Simulation summary

crystal & space group & system & functional & n-type Schottky barrier height on SrTiO3(001) (r2SCAN+rVV10 with HSE06 band edges) [eV] & ΦBp at the SrTiO3(001) interface (r2SCAN+rVV10, HSE06 band edges) [eV] \\
\hline
Zr3In5Te2 & I4/mmm & partner: SrTiO3(001) & r²SCAN+rVV10 with HSE06's edges & 1.72 & 1.63 \\